NiAl2B6 (#12) | DFT (PBEsol) | mean bond length between the Ni site and its 12 nearest neighbours 2.342 Å
ordered PbZr0.5Ti0.5O3 (#225), at 5 GPa | DFT (PBE) | volume 13.1 A^3/atom
Co3Pt2Pd (#123), +1.6% uniaxial strain along [110] | DFT (PBE) | density of states N(E) averaged over approximately E_F ± 0.2 eV 1.125 states/eV per atom | spin polarization near the Fermi level -68.96 % | maximum local spin moment 1.903 Bohr magnetons
TiSi4C4Sn (#156) | DFT (PBE) | E_form 0.23 eV atom⁻¹